Calculated properties

Within PBEsol on HSE06 geometries, substitutional N (NGe) in diamond-cubic germanium in Fd-3m (at the measured lattice, charge 0, spin 1/2, about C3v symmetry, nucleus: Ge with 4 Ge at 2.45 to 2.48 Å, 4.21 Å from the atom with the most spin, mean of 3 alike) (remark: probably depends on the cell's size; sensitive to the k-mesh) is found to have a N↑ − N↓ in the atom's Voronoi cell of 0.007 electrons.

Within ωB97M-V//ωB97X-D3(BJ), the dissociation of an isolated CrO2(OH) molecule into CrO(OH) and O⁻ upon capture of a free electron (remark: not checked against measurements; unsure, as CCSD(T) disagrees) is found to have a thermochemical threshold Eth(0 K) of 2.90 eV.

A vacancy of Ge next to a vacancy of Si in zinc-blende SiGe in F-43m (an ordered alloy, charge -2, spin 1, about Cs symmetry, nucleus: Si with 3 Ge at 2.47 to 2.62 Å and 2 Si at 2.77 to 2.79 Å, 4.33 Å from the atom with the most spin) was studied in r²SCAN on HSE06 geometries, where its N↑ − N↓ in the atom's Voronoi cell equals 0.028 electrons.

A metal with a share of the trapped electrons at an O vacancy holding one H (charge -1; with two electrons trapped on metals) in amorphous InGaZnO4 of low density (5.53 g/cm³) was studied in r²SCAN ΔSCF (remark: not checked against measurements; a learned potential made the glass; without the cell's charged background, about 0.2 eV higher per unit of positive charge; some sites may ionize in a larger cell; some sites aren't minima in HSE06; some sites include a lasting rearrangement of the glass; most sites are probably less stable than at charge +1), where its In 3d XPS binding-energy shift from the element's average in the defect-free film (mean over 26 In-occupied sites) equals -0.40 eV, its In 3d CLS (min. of 26 In sites, site BE minus average In BE in the defect-free film) equals -1.20 eV, its maximum ΔEB(In 3d) over 26 In-occupied sites, referenced to the mean for In in the defect-free film equals 0.07 eV, its In 3d XPS binding-energy shift from the element's average in the defect-free film (mean over the 10 sites 3-fold coordinated by O) equals -0.36 eV, its In 3d XPS binding-energy shift from the element's average in the defect-free film (mean over the 11 sites 4-fold coordinated by O) equals -0.44 eV and its Zn 2p XPS binding-energy shift from the element's average in the defect-free film (mean over 10 Zn-occupied sites) equals 0.07 eV.

Within CCSD(T)//ωB97X-D3(BJ), the gas-phase ion-pair formation e⁻ + BF3(SMe2) → BF2(SMe2)⁺ + F⁻ + e⁻ (remark: not checked against measurements) is found to have a thermochemical threshold Eth(0 K) of 9.11 eV.

Within PBEsol on rescaled r²SCAN geometries, an additional O atom in a-WN (in one cell, at the most stable site, with nearby atoms W 1.99, W 2.11, W 2.17, W 2.18 Å away, without zero-point energy) (remark: not checked against measurements; a learned potential made the glass) is found to have an energy of solution per solute atom at the most favorable site with respect to gas-phase triplet O2 of -2.05 eV.

The reaction [C5H7O2]* + Ru(EtCp)2 → EtCp* + [C5H7O2]Ru(EtCp)* (Ru(EtCp)2 = bis(ethylcyclopentadienyl)ruthenium) at a full inhibitor layer of acetylacetone (enol) (bound by Hacac + OH* → C5H7O2* + H2O; 3.6 per nm²) on a-Al2O3 with an OH site density of 7.2 sites/nm² (1.11 nm² cell) was studied in r²SCAN+rVV10 (remark: not checked against measurements; a surface atom is drawn up, over an unknown barrier; crowded by its periodic images; from a constrained structure, not a true saddle; one patch of a glass that a learned potential made; the slab has a lower form), where its activation barrier relative to the adsorbed state equals 4.34 eV.

Within HSE06, a Si vacancy near the interface of Si4O5N2 on Si(001) (1.8 Å into the Si from interface 2, at a site bonded to 4 Si, Fermi level at the VBM of Si, against Si) (remark: one site in one model; includes a wider rearrangement of the stack; not converged with the cell's size; not checked against measurements) is found to have an E_f (q = +1) of 3.44 eV, an E_f (q = -1) of 4.13 eV and an E_f (q = -2) of 5.38 eV.

Within BEEF-vdW on rescaled rev-vdW-DF2 geometries, P_Pd in Pd(100) (site depth 3.9 Å) (remark: the same calculation in rev-vdW-DF2 missed its lab check on pure metals) is found to have a substitution energy of P for Pd (P referenced to gas-phase PH3 minus 3/2 H2, Pd to solid Pd) of -1.05 eV.

Within r²SCAN+rVV10, a top Mg atom (originally bonded to 5 F) carrying 1 CO on MgF2 (110) (1.58 nm² cell) is found to have a Bader atomic charge of Mg of 1.79 e, a Σq_Bader over the ligands of 0.02 e, a displacement of the Mg atom away from the surface of 0.08 Å, a shortest bond length between the Mg atom and the surface of 1.96 Å and a number of surface bonds retained by the Mg atom of 5.

an InP(110) slab with 0.7 HCl per nm² adsorbed on its originally bare surface (1.47 nm² cell) was studied in r²SCAN+rVV10 (remark: from a provisional projection), where its ⟨ICOHP⟩ of H–P bonds, added H bound to 1 P equals -6.45 eV and its ICOBI-derived mean bond order of H–P bonds formed by added H having 1 P in the first coordination shell equals 0.96.

Se on Nb's site at the top of the slip by 1/2[1-11] on (110) in Nb in Im-3m was studied in PBEsol on r²SCAN geometries (remark: not checked against measurements), where its E_seg at the site nearest the fault plane, negative for binding equals -0.413 eV.

Within r²SCAN+rVV10, a free-standing (111) slab of polar orthorhombic (Pca21) Hf0.5Zr0.5O2 with 5 cation layers (polar axis c, Hf and Zr in alternate planes, with 1 × (O replaced by N on the positive face and O replaced by F on the negative face) per 45 Å² cell) (remark: not checked against measurements) is found to have a mean Bader charge of the cations in cation layer 1 from the face the polarization points toward of 2.62 e, a mean Bader charge of the cations in cation layer 2 from the face the polarization points toward of 2.64 e, a mean Bader charge of the cations in cation layer 3 from the face the polarization points toward of 2.67 e, a mean Bader charge of the cations in cation layer 4 from the face the polarization points toward of 2.68 e and a mean Bader charge of the cations in cation layer 5 from the face the polarization points toward of 2.66 e.

Within r²SCAN, zinc- and tantalum-codoped wurtzite AlN, with 33.3% and 16.7% of cation sites occupied, respectively (stress-free, one quasi-random Al24Zn16Ta8N48 cell, single domain) (remark: not checked against measurements; linear only in small strains) is found to have an elastic tensor component C11 of 293 GPa, an elastic tensor component C12 of 129 GPa, an elastic tensor component C13 of 101 GPa, an elastic tensor component C33 of 204 GPa and an elastic tensor component C44 of 80 GPa.

Within r²SCAN, Zn on Mo's site in Mo in Im-3m is found to have a point-defect relaxation volume from a 216-site supercell calculation of -1.8 Å³, a shortest defect–Mo distance of 2.76 Å and a Bader charge on the Zn point-defect atom of -0.14 e.

the coincidence interface of NiAl(110) with bcc Ta(110) (matched at 2:3 surface cells, rotated by 0°, Ta strained by 0.1% and 0.1%) was studied in GGA-PBEsol (remark: the same calculation in r2SCAN missed its lab check; an idealized interface), where its W_adh equals 3.88 J m-2 and its work of separation along the original interface plane, each face keeping its interfacial atoms equals 3.88 J m-2.

polar orthorhombic (Pca21) ZrO2 with Ce on 6.25% of the cation sites ((111) film at -2% biaxial strain, one quasi-random Zr30Ce2O64 cell, lowest unconstrained path found for polarization reversal in 32 formula units) was studied in r²SCAN (remark: not checked against measurements), where its barrier height for polarization switching equals 15.7 meV per formula unit.

gaseous NbO2Cl⁺ (doublet, cation of: chlorodioxoniobium) was studied in ωB97X-D3(BJ), where its maximum Hirshfeld spin population on a single O atom equals 0.89 and its Hirshfeld spin density on Cl equals 0.00.

Within ωB97X-D3(BJ), gaseous SnH2Me2 (name: dihydridodimethyltin) is found to have a distance from central Sn to ligand H of 1.710 Å, a distance from central Sn to ligand C of 2.135 Å, a C–Sn–C angle of 110 degrees, an angle C-Sn-H of 110 degrees and a H–Sn–H angle of 108 degrees.

Within transition-state theory on rev-vdW-DF2//r²SCAN+rVV10, tetrakis(dimethylamido)hafnium adsorbed on a full inhibitor layer of hexamethyldisilazane (bound by SiMe3(NHSiMe3) → Si2C6H18N* + ½ H2; 2.0 per nm²) on bare W(110) (1.48 nm² cell, gas at 10 Pa) (remark: not checked against measurements; with estimated vibrations) is found to have a common logarithm of the fraction of sites occupied by the intact molecule at equilibrium at 250 °C, disregarding reactions of -10.8.

the formation of Mo(N(CH3)2)F5 and Al(N(CH3)2)2F from MoF6 and Al(N(CH3)2)3 via gas-phase ligand exchange was studied in ωB97M-V//ωB97X-D3(BJ) (remark: not checked against measurements), where its enthalpy of the singlet transition state for step 1 of 2 relative to the separated reactants at 298 K equals -5.5 kJ mol⁻¹.

Within GGA-PBEsol, rutile TiO2 with 2 Al for Ti and 1 O vacancy in 16 formula units (lowest arrangement found, (100) film at -2% biaxial strain, space group Cm) (remark: not checked against measurements; the rutile cell can't hold a distortion that may lower it) is found to have a lowest Γ-point optical phonon frequency (47-atom cell, no LO-TO splitting) of 66 cm⁻¹ and an ω_max(Γ) (optical modes, 47-atom cell, no LO-TO splitting) of 896 cm⁻¹.

Within r²SCAN+rVV10//rev-vdW-DF2, the reaction Co(CH2CHCH2)(CO)3(g) + 4 SiH2I2(g) → CoSi2(s) + 2 SiI4(g) + CH3CHCH2(g) + 3 CO(g) + 7/2 H2(g) (remark: this method missed its lab check, putting depositions too far uphill) is found to have an electronic reaction energy ΔEr of 0.44 eV, a Gibbs free energy of reaction at 200 °C and 1 bar partial pressure of each gas of -2.16 eV, a Gibbs free energy of reaction at 300 °C and 1 bar partial pressure of each gas of -2.65 eV and a Gibbs free energy of reaction at 400 °C and 1 bar partial pressure of each gas of -3.15 eV.

adsorbed AlH(CH3)2 on Al/Ni-terminated NiAl(110) was studied in detailed balance with unit sticking on RPBE//rev-vdW-DF2 (remark: the same calculation in rev-vdW-DF2 missed its lab check on binding energies), where its log10(k_des/s⁻¹) at 200 °C equals 6.4, its log10(k_des/s⁻¹) at 300 °C equals 8.2 and its log10(k_des/s⁻¹) at 400 °C equals 9.4.